[rev-vdW-DF2] orthorhombic Al4CrMoRu6 (space group Amm2) (remark: doubtful: it includes the strain energy of another functional's geometry): E_f = -0.46 eV atom⁻¹
[LDA] tetragonal AlSc2Y (space group P4/mmm), Sc_Al^× defect, 32-atom host supercell: electronic density of states near the Fermi level (within about 0.4 eV) = 1.293 states/eV per atom